First-principles data

[PBEsol] SnSiO4 (Cmmm, no. 65), applied [001]–[010] shear of +6.75%: harmonic average of the effective mass of holes over crystal directions = 1.327 m₀, ΔE vs. the undeformed cell = 11.49 meV atom⁻¹, shear stress τ = 5.444 GPa
[PBEsol] LaLuAl2O6 (lanthanum lutetium aluminum oxide) (Imm2, no. 44), -1.5% (100) biaxial strain (remark: doubtful): harmonic average of the effective mass of holes over crystal directions = 1.764 m₀
[PBE+D4] cesium bismuth bromide (P-3m1, no. 164), +3% strain applied along the [1-100] axis: harmonic average of the effective mass of holes over crystal directions = 1.110 m₀
[PBE] In2AlGaO6 (indium aluminum gallium oxide) (R-3, no. 148), 15 GPa: harmonic average of the effective mass of holes over crystal directions = 1.439 m₀
[LDA] Sr3Mo2O9 (strontium molybdenum oxide) (R-3c, no. 167): harmonic average of the effective mass of holes over crystal directions = 2.686 m₀
[PBE] Na2PtO2 (sodium platinum oxide) (Immm, no. 71) (remark: doubtful): harmonic average of the effective mass of holes over crystal directions = 2.347 m₀
[AM05] Lu2YSc3O9 (lutetium yttrium scandium oxide) (P3m1, no. 156), +3% equibiaxial strain in (0001), other strain components zero: harmonic average of the effective mass of holes over crystal directions = 0.938 m₀
[r2SCAN] proustite (silver thioarsenite), -3.6% (0001) biaxial strain: harmonic average of the effective mass of holes over crystal directions = 0.555 m₀, ΔE vs. the undeformed cell = 5.517 meV atom⁻¹, mean in-plane normal stress in the tension-positive convention = -1.098 GPa